Task: estimate the rev-vdW-DF2 result for the elementary step SiCl(CH3)2* + * → Si(CH3)2* + Cl* on Ni(111) (remark: this method missed its lab check).
Answer: activation energy from the adsorbed reactant 0.03 eV

Task: estimate the PBEsol ΔSCF on r²SCAN geometries result for an Ag-on-Hf substitution in monoclinic hafnia (charge -1, atom: O with 1 Ag at 1.96 Å and 2 Hf at 2.03 to 2.16 Å, 2.0 Å from the defect) (remark: such values missed their lab check).
Answer: O 1s XPS chemical shift vs. the equivalent site in the defect-free crystal -0.25 eV and ΔE_B(O 1s) relative to the perfect-crystal O site average -0.48 eV

Task: estimate the scalar-relativistic r²SCAN result for an isolated pair of neutral Co and Y atoms (lowest electronic state found, classical scattering by the repulsive part of the potential, Y striking Co at rest, by laboratory energy) (remark: not checked against measurements).
Answer: −(1/N)(dE/dx)_n at E = 251 eV 429 eV Å², −(1/N)(dE/dx)_n at E = 753 eV 840 eV Å², −(1/N)(dE/dx)_n at E = 2509 eV 1620 eV Å² and −(1/N)(dE/dx)_n at E = 7526 eV 2530 eV Å²

Q: What does LAK on r²SCAN geometries give for an O atom (bonded to 4 In; 2.49 Å from the defect) at an O vacancy holding one H (charge -1; as H on metal; the missing O was bonded to 3 In; nearest metals In at 1.4 Å, In at 2.1 Å, In at 2.3 Å, Zn at 2.9 Å and Zn at 3.3 Å) in amorphous mixed oxide of indium, gallium and zinc in the atomic proportions 4:2:3 (remark: such values missed their lab check; a learned potential made the glass; it may ionize in a larger cell; metals trap two of the electrons, and in HSE06 such forms are almost never as stable as charge +1)?
A: The ¹⁷O quadrupole coupling constant (C_Q) is 2.30 MHz.

Q: What does PBEsol + dilute-defect thermodynamics give for Si on Co's site paired with interstitial Co in CoSi (P213) (lowest such form found) (remark: not checked against measurements)?
A: The effective formation energy at 300 °C in the stoichiometric crystal is 6.41 eV, the effective defect formation energy E_f,eff from the local Arrhenius slope of concentration at 300 °C, off-stoichiometric with 0.2 at.% excess Co is 7.09 eV and the effective defect formation energy E_f,eff from the local Arrhenius slope of concentration at 300 °C, off-stoichiometric with 0.2 at.% excess Si is 5.06 eV.

Q: What does RPBE//rev-vdW-DF2 give for the reaction WF2* → WF* + F* on Si-terminated tetragonal WSi2(112)?
A: The activation energy from the adsorbed reactant is 0.05 eV.

Q: What does one-shot HSE06 on r²SCAN+rVV10 orbitals and geometries give for a free-standing (110) film of 12 cation layers cut from zinc blende (F-43m) AlN (indices based on a 4.4 × 4.4 × 4.4 Å unit cell, bare surfaces) (remark: not checked against measurements)?
A: The γ_surf (mean of both faces) is 2.46 J m⁻², the energy relative to bulk wurtzite (P63mc) is 395.8 meV per cation and the energy of the crystal that it was cut from relative to the bulk wurtzite (P63mc) phase is 51.4 meV per cation.

Q: What does r²SCAN on r²SCAN+rVV10 geometries give for a surface O atom (bonded to 3 Mo, and to Hf of the adsorbate; 0.1 Å above the adsorbate-free surface's top heavy atom; one of 2 alike) beside intact adsorbed HfBr4 on p(2×1)-O/Mo(110) (0.5 ML, threefold hollow) (surface concentration Γ = 0.89 nm⁻²) (remark: partly dissociated, with a bond stretched by over 18%)?
A: The Bader charge on O in the ground state is -1.21 e, the final-state Bader charge of O, including the core-hole charge is -0.81 e and the initial-state ΔBE(O 1s) range across like atoms (max − min) is 0.17 eV.